Calculated properties

* MgCdSe2 [P3m1], (11-20) surface, 6.5 Å film: HSE06@PBE ionization potential (IP) 6.58 eV